Calculated properties

- CHfNTa (space group P3m1, No. 156), P3m1 order with 62% unlike pairs: PET-OMAD-S (machine-learned potential) formation energy -0.86 eV per atom
- Y2InGaN4 (space group R3m): PET-OMat-S+D3(BJ) (machine-learned potential) formation energy -0.92 eV per atom